{"compound": "InLiO", "space_group": "P4/mmm", "system": "+4.5% biaxial strain in the (110) plane", "method": "PBEsol", "remark": "without LO-TO splitting", "top zone-centre optical mode [cm-1]": 444}